Computed values

BiLi$_{2}$Rb$_{4}$Sb [Amm2]
functional: PET-OMat-S (machine-learned potential)
remark: without LO-TO splitting
top zone-centre optical mode: 409 cm-1

Bi$_{2}$MgO$_{6}$ [C2/m]
functional: AM05
remark: without LO-TO splitting
top zone-centre optical mode: 593 cm-1

Al$_{2}$AgZr [P4/mmm]
functional: DFT (PBEsol)
remark: without LO-TO splitting
top zone-centre optical mode: 313 cm-1

Cu3P [P6322]
functional: MACE-MPA-0 (machine-learned potential)
remark: without LO-TO splitting
top zone-centre optical mode: 330 cm-1